Calculated properties

MnCo2Cu4Pt in Fmm2; DFT (PBEsol); near-Fermi-level density of states (DOS, window half-width ≈ 0.2 eV) 0.766 states/eV per atom; spin polarization near E_F -54.76 %; highest spin moment of any atom 3.436 Bohr magnetons
orthorhombic NiAg2Cu5 in Pmmm, no. 47; DFT (PBEsol); near-Fermi-level density of states (DOS, window half-width ≈ 0.2 eV) 0.362 states/eV per atom
Hf2PdP in Cmcm; hybrid DFT (HSE06); near-Fermi-level density of states (DOS, window half-width ≈ 0.2 eV) 0.491 states/eV per atom
orthorhombic Nb3B4 in Immm, no. 71, +3% shear, axes [010] and [100]; r²SCAN-L; near-Fermi-level density of states (DOS, window half-width ≈ 0.2 eV) 0.301 states/eV per atom; strain energy per atom 7.137 meV/atom; σ_shear 7.282 GPa
orthorhombic WMoRuCu in Pmm2, no. 25; DFT (LDA); near-Fermi-level density of states (DOS, window half-width ≈ 0.2 eV) 0.757 states/eV per atom; ⟨v_F⟩ 3.925 10⁵ m/s
tetragonal Sc5Ag4Tl in P4/mmm, no. 123; WC (remark: doubtful: the average over energy may be far from the value at the Fermi level itself, and can even change the other way); near-Fermi-level density of states (DOS, window half-width ≈ 0.2 eV) 0.908 states/eV per atom
tetragonal YSc2InN in P4/mmm, no. 123; WC; near-Fermi-level density of states (DOS, window half-width ≈ 0.2 eV) 0.480 states/eV per atom
tetragonal V8Ni in I4/mmm, no. 139; OFR2; near-Fermi-level density of states (DOS, window half-width ≈ 0.2 eV) 1.032 states/eV per atom